Simulation summary

Crystal, Space group, Theory, Formation energy from the elements [eV/atom]
InBiSe2, R3m, r2SCAN meta-GGA, -0.41